Calculated properties

Within DFT (r2SCAN), Cu interstitial in a-Ta₃N₅ (averaged over the lowest-energy site in each cell) (remark: not checked against measurements; a learned potential made the glass) is found to have a (2+/+) CTL above the VBM of 0.47 eV.
Within G0W0@r2SCAN + r2SCAN relaxation energies, a barium dopant on a gallium site in cubic gallium arsenide (remark: not converged with the cell's size; spin-orbit coupling matters here, and is left out; not checked against measurements) is found to have a (+/0) CTL above the VBM of 0.39 eV.
Au adatom on freestanding monolayer 1T-SnS₂ was studied in dielectric-dependent range-separated hybrid r2SCAN (remark: such values missed their lab check), where its (+/0) CTL above the VBM equals 2.37 eV, its donor ionization energy (+/0) equals 1.22 eV and its ε(+1/0) − E_vac equals -5.66 eV.
Within DD-RSH-CAM, Pb on Zr's site in ZrO2 (P42/nmc) (remark: spin-orbit coupling matters here, and is left out) is found to have a (0/2-) CTL above the VBM of 3.63 eV and a (0/2-) CTL below the CBM of 3.04 eV.
Tc on Hf's site in monoclinic HfO2 (P21/c) (net spin 3 μB at charge 0 and 2 μB at charge -1) was studied in HISS (remark: this method missed its lab check), where its acceptor ionization energy (0/-) equals 4.35 eV and its (0/-) CTL below the CBM equals 2.23 eV.
(CO)_S in free-standing monolayer 2H-MoS₂ was studied in r2SCAN+rVV10 + spin-orbit coupling (remark: such values missed their lab check), where its (+/0) CTL above the VBM equals -0.25 eV, its donor ionization energy (+/0) equals 1.98 eV, its ε(+1/0) − E_vac equals -6.38 eV, its acceptor ionization energy (0/-) equals 1.16 eV, its (0/-) CTL below the CBM equals 0.57 eV and its ε(0/-1) − E_vac equals -4.97 eV.
Within hybrid DFT (HSE06), P_S in free-standing monolayer GaS (remark: a charge is only barely stable; such values missed their lab check) is found to have a (+/0) CTL above the VBM of 0.05 eV, a donor ionization energy (+/0) of 3.18 eV and an ε(+1/0) − E_vac of -6.72 eV.
A gold dopant on a silicon site in β-silicon nitride (P6₃/m) was studied in hybrid DFT (HSE06) (remark: spin-orbit coupling matters here, and is left out; less sure for a partly filled d or f shell; the host's gap may be too narrow), where its (+/0) CTL above the VBM equals 0.37 eV, its donor ionization energy (+/0) equals 5.39 eV, its acceptor ionization energy (0/-) equals 1.25 eV, its (0/-) CTL below the CBM equals 4.52 eV, its (-/2-) CTL above the VBM equals 2.37 eV and its (-/2-) CTL below the CBM equals 3.39 eV.
Within HSE06 + a hydrogenic model with r2SCAN's band mass, interstitial Na in wurtzite GaN (P63mc) (remark: a lower state may be missing; the host's gap may be too narrow; this method missed its lab check) is found to have a (+/0) CTL above the VBM of 3.19 eV and a donor ionization energy (+/0) of 0.03 eV.
chromium atom replacing selenium in a free-standing 2H-MoSe₂ monolayer was studied in r2SCAN+rVV10 (remark: such values missed their lab check), where its (+/0) CTL above the VBM equals 0.17 eV, its donor ionization energy (+/0) equals 1.40 eV, its ε(+1/0) − E_vac equals -5.41 eV, its acceptor ionization energy (0/-) equals 1.04 eV, its (0/-) CTL below the CBM equals 0.53 eV and its ε(0/-1) − E_vac equals -4.54 eV.
Within hybrid DFT (HSE06), amorphous indium zinc oxide (1:5 In:Zn) with one O replaced by N (at the oxygen position bound to zinc at 1.96, 1.98 and 2.00 Å and to indium at 2.23 Å before defect formation) (remark: a learned potential made the glass; not checked against measurements, and a related check on crystals missed; one site in one model) is found to have a (+/-) CTL above the VBM of 1.20 eV.
An osmium dopant on a silicon site in quartz (silica) (P3₂21) (total magnetic moment 3 μB for q = -1 and 2 μB for q = -2, metastable configuration at q = -1) was studied in DFT (r2SCAN) (remark: this method missed its lab check), where its (-/2-) CTL above the VBM equals 4.82 eV and its (-/2-) CTL below the CBM equals 1.79 eV.
Within DD-RSH-CAM, La on Be's site in wurtzite BeO (P63mc) (remark: less sure for a partly filled d or f shell; the carriers may be the host's own; a charge may not be stable; the host's gap may be too wide; this method missed its lab check) is found to have a (2+/+) CTL above the VBM of 1.18 eV and a (2+/+) CTL below the CBM of 10.49 eV.
Within hybrid DFT (HSE06), interstitial Ta in In4AsP3 (P-43m) (an ordered alloy) (remark: a lower state may be missing; spin-orbit coupling matters here, and is left out; less sure for a partly filled d or f shell; a charge may not be stable; this method missed its lab check) is found to have a (4+/3+) CTL above the VBM of 0.39 eV, a (4+/3+) CTL below the CBM of 0.76 eV, a (3+/2+) CTL above the VBM of 0.57 eV and a (3+/2+) CTL below the CBM of 0.57 eV.
A boron dopant on an oxygen site in C-type dysprosium oxide was studied in r2SCAN with HSE06 band edges (remark: a charge may not be stable; the host's gap may be too narrow; 4f levels left out), where its (-/2-) CTL above the VBM equals 5.23 eV, its (-/2-) CTL below the CBM equals 0.22 eV, its (2-/3-) CTL above the VBM equals 5.36 eV and its (2-/3-) CTL below the CBM equals 0.09 eV.
a-In-Zn-O (In:Zn = 1:2) containing an O_i defect (at a site where it rests at charge 0 as a peroxide ion, with O bonded to Zn at 1.97 Å, In at 2.09 Å, and O bonded to Zn at 2.06 Å, Zn at 2.12 Å, Zn at 2.18 Å) was studied in hybrid DFT (HSE06) (remark: a learned potential made the glass; not checked against measurements, and a related check on crystals missed; one site in one model), where its (0/2-) CTL above the VBM equals 1.60 eV.
A silver dopant on an aluminum site in alpha-alumina (global-minimum configuration found for each charge state) was studied in hybrid DFT (HSE06) (remark: not checked against measurements), where its acceptor ionization energy (0/-) equals 2.91 eV, its pressure coefficient of the (0/-1) transition level relative to the valence band maximum equals 16 meV/GPa and its pressure derivative of the (0/-1) level depth below the conduction-band minimum equals 35 meV/GPa.
Within r2SCAN with HSE06 band edges, In on Cu's site in Cu2O (Pn-3m) (remark: not converged with the cell's size; spin-orbit coupling matters here, and is left out; a charge may not be stable) is found to have a (2+/+) CTL above the VBM of 0.20 eV and a (2+/+) CTL below the CBM of 1.84 eV.
Within r2SCAN with HSE06 band edges, a ruthenium dopant on a carbon site in 4H-silicon carbide (at the 2a Wyckoff position with 4 Si nearest neighbours, average distance 1.89 Å) (remark: less sure for a partly filled d or f shell; a charge may not be stable; the host's gap may be too narrow) is found to have an acceptor ionization energy (0/-) of 2.95 eV, a (0/-) CTL below the CBM of 0.19 eV, a (-/2-) CTL above the VBM of 3.04 eV and a (-/2-) CTL below the CBM of 0.10 eV.
Within DD-r2SCAN, a palladium dopant on a magnesium site in periclase (magnesium oxide) (global-minimum configuration found for each charge state) (remark: not checked against measurements) is found to have a (+/0) CTL above the VBM of 2.98 eV, a pressure coefficient of the (+1/0) transition level relative to the valence band maximum of 15 meV/GPa and a pressure derivative of the (+1/0) level depth below the conduction-band minimum of 50 meV/GPa.
a vacancy on an outer site of N in free-standing monolayer WSi2N4 was studied in dielectric-dependent range-separated hybrid r2SCAN (remark: such values missed their lab check), where its (+/0) CTL above the VBM equals 0.60 eV, its donor ionization energy (+/0) equals 2.66 eV, its ε(+1/0) − E_vac equals -5.20 eV, its acceptor ionization energy (0/-) equals 1.72 eV, its (0/-) CTL below the CBM equals 1.54 eV and its ε(0/-1) − E_vac equals -4.07 eV.
Within hybrid DFT (HSE06), a boron dopant on an antimony site in antimonselite (antimony selenide) (Wyckoff position 4c, coordinated by 6 Se at an average distance of 2.95 Å) (remark: a charge may not be stable; a lower state may be missing) is found to have a (0/2-) CTL above the VBM of 1.31 eV and a (0/2-) CTL below the CBM of 0.15 eV.
A boron dopant on a phosphorus site in zinc blende gallium phosphide was studied in DD-RSH-CAM (remark: may be too deep), where its acceptor ionization energy (0/-) equals 0.35 eV, its (0/-) CTL below the CBM equals 1.96 eV, its (-/2-) CTL above the VBM equals 0.75 eV and its (-/2-) CTL below the CBM equals 1.56 eV.
Experimentally, Si (Fd-3m) has a defect level below the conduction band of 0.071 eV (for Bi, donor, ionization energy) and a defect level below the conduction band of 0.069 eV (for Bi, donor, ground state). Within DD-r2SCAN, a substitutional bismuth dopant in diamond cubic silicon (Fd-3m) (spin-polarized, total moment 0 μB at charge state +1 and 1 μB at charge state 0) (remark: depends on the cell's size) is found to have a (+/0) CTL above the VBM of 1.06 eV and a donor ionization energy (+/0) of 0.09 eV.
Within DD-RSH-CAM + a hydrogenic model with r2SCAN's band mass, a carbon dopant on a tellurium site in alpha-germanium telluride (remark: spin-orbit coupling matters here, and is left out; this method missed its lab check) is found to have an acceptor ionization energy (0/-) of 0.00 eV, a (0/-) CTL below the CBM of 0.55 eV, a (-/2-) CTL above the VBM of 0.00 eV and a (-/2-) CTL below the CBM of 0.55 eV.
A chlorine dopant on an oxygen site in tetragonal lead titanate (1b site, CN = 1 (Ti), d_avg = 1.76 Å) was studied in DD-RSH-CAM (remark: this method missed its lab check), where its (+/0) CTL above the VBM equals 2.33 eV and its donor ionization energy (+/0) equals 1.55 eV.
Within hybrid DFT (HSE06), a-Ga-Zn-O (Ga:Zn = 1:5) containing an O_i defect (O_a–O_b peroxo species when q = 0, r(O_a–Zn) = 1.93, 1.95 Å, r(O_b–Zn) = 1.95 Å, r(O_b–Ga) = 1.98 Å) (remark: a learned potential made the glass; not checked against measurements, and a related check on crystals missed; one site in one model) is found to have a (0/2-) CTL above the VBM of 1.49 eV.
A phosphorus dopant on a titanium site in cubic strontium titanate (Pm-3m) was studied in r2SCAN with HSE06 band edges + a hydrogenic model with r2SCAN's band mass (remark: the host's gap is unsure; this method missed its lab check), where its (+/0) CTL above the VBM equals 3.33 eV and its donor ionization energy (+/0) equals 0.00 eV.
Within DD-r2SCAN, a manganese dopant on a tin site in cassiterite (tin dioxide) (global-minimum configuration found for each charge state) (remark: not checked against measurements) is found to have a (+/0) CTL above the VBM of 0.88 eV, a pressure coefficient of the (+1/0) transition level relative to the valence band maximum of -9 meV/GPa and a pressure derivative of the (+1/0) level depth below the conduction-band minimum of 63 meV/GPa.
an extra Sn atom in amorphous Al2O3 (mean over cells' lowest sites) was studied in PBEsol on r2SCAN geometries (remark: not checked against measurements; a learned potential made the glass; this method may prefer other sites), where its (4+/2+) CTL above the VBM equals 0.43 eV and its (2+/0) CTL above the VBM equals 2.80 eV.
A rhodium dopant on an indium site in bixbyite indium oxide (Ia-3) (global-minimum configuration found for each charge state) was studied in hybrid DFT (HSE06) (remark: not checked against measurements), where its (2+/+) CTL above the VBM equals 0.44 eV, its pressure coefficient of the (+2/+1) transition level relative to the valence band maximum equals -18 meV/GPa and its pressure derivative of the (+2/+1) level depth below the conduction-band minimum equals 55 meV/GPa.
Within G0W0@r2SCAN + r2SCAN relaxation energies, a phosphorus dopant on a cadmium site in zinc blende cadmium sulfide (remark: an unsure finite-size correction; not converged with the cell's size; not checked against measurements) is found to have a (3+/+) CTL above the VBM of 1.08 eV.